DFT results

aqueous [Hf(C6H12NO3)(OH)(H2O)2], capped octahedral, singlet, ligand bound by 3 alcohol O and 1 amine N; ligand, in any protonation state: triethanolamine
functional: B3LYP-D4/C-PCM with 12 explicit outer waters
average Hf–O_alc distance: 2.078 Å
d<sub>av</sub>(Hf–N_amine): 2.486 Å
average hafnium–hydroxide bond distance: 2.145 Å
average hafnium–water bond length: 2.312 Å
number of H-bonds donated to outer-shell waters: 4
count of accepted hydrogen bonds from outer-sphere water: 8